Computed values

| Crystal | Space group | Functional | Mass per unit volume [g cm⁻³] | Mean nearest-neighbour distance [angstrom] | Cell parameter a [angstrom] | c-axis lattice parameter [angstrom] | Average nearest-neighbor distance at the 16-coordinate Ce site [angstrom] |
|---|---|---|---|---|---|---|---|
| tetragonal CeAu6Si2 | No. 123 | PBEsol | 14.30 | 2.622 | 4.232 | 8.934 | 3.228 |